First-principles data

Compound; Case; Method; Remark; Result
Mn in place of Si at the coincidence-lattice heterointerface of C54 TiSi2(001) and Ti-terminated TiN(111); 1 solute atom/1.38 nm², supercell matching 7:19 surface cells, rotation θ = 4.2°, ε(TiN) = -3.1%, -3.6%, with a < b < c; RPBE; "not checked against measurements; an idealized interface, with no sites tried inside the TiN; may depend strongly on the coverage; the host has moments that may be an artifact; the interface was relaxed in a higher electronic state; the solute relaxes over 1 Å off that site"; solute segregation energy to the energetically preferred site from a substitutional site in bulk TiSi2 (negative if bound) -1.55 eV
Mo substituting for Ti at the (113) twin boundary in C54 TiSi2; substituting on the most open Ti site, one solute atom per 0.72 nm², with a the shortest axis and c the longest; r²SCAN; not checked against measurements; E_seg relative to a substitutional site in bulk TiSi2 (negative if bound) 0.17 eV